Computed values

r²SCAN ΔSCF on r²SCAN+rVV10 geometries run on unpassivated silicon (100) in the p(2×2) tilted-dimer structure, surface Si atom (bonded to 3 Si, and to Hf of the adsorbate; 0.2 Å below the adsorbate-free surface's top heavy atom) beside intact adsorbed HfCp(NMe2)3, adsorbed at an areal density of 0.85/nm² (remark: its lab check passed, but had no case like this; partly dissociated, with a bond stretched by over 18%) finished: EB(Si 2p3/2) (adsorbate-free surface E_vac = 0, calibrated to one experimental line) = 103.56 eV, Si 2p3/2 relative binding energy (substrate line set to zero) = -0.69 eV, Si 2p3/2 BE shift from the substrate line (initial-state part only) = -0.64 eV, Si 2p3/2 XPS shift due to final-state effects, measured from the substrate's own peak = -0.05 eV